Calculations on a Ga atom (bonded to 4 O; 3.90 Å from the defect) at an O vacancy (charge +2; the missing O was bonded to 1 In, 1 Ga and 1 Zn; nearest metals In at 1.9 Å, Zn at 2.0 Å, Ga at 2.5 Å, Ga at 3.1 Å and Ga at 3.3 Å) in amorphous phase of InGaZnO4 (270 K/ps quench) with HSE06 on r²SCAN geometries (remark: such values missed their lab check; a learned potential made the glass) yield a ⁷¹Ga quadrupole coupling C_Q (eQV_zz/h) of 15.5 MHz.